DFT results

transition-state theory on r2SCAN+rVV10 predicts that a single Cu adatom on monolayer WS2 under 3% of biaxial tension (remark: this method missed its lab check on barriers) has a Γ_hop per path in the easiest direction at 25 °C of 7e+07 s⁻¹, a Γ_hop per path in the easiest direction at 100 °C of 6.5e+08 s⁻¹, a Γ_hop per path in the easiest direction at 250 °C of 8.4e+09 s⁻¹ and a Γ_hop per path in the easiest direction at 400 °C of 3.4e+10 s⁻¹. transition-state theory on RPBE gives an adsorbed Ir monomer on compressively strained Al(111) (1.5%, biaxial) (remark: not checked against measurements; the prefactor is assumed, and may be tenfold off) a Γ_hop per path in the easiest direction at 25 °C of 2.8e+09 s⁻¹, a Γ_hop per path in the easiest direction at 100 °C of 1.6e+10 s⁻¹, a Γ_hop per path in the easiest direction at 250 °C of 1.3e+11 s⁻¹ and a Γ_hop per path in the easiest direction at 400 °C of 4.6e+11 s⁻¹.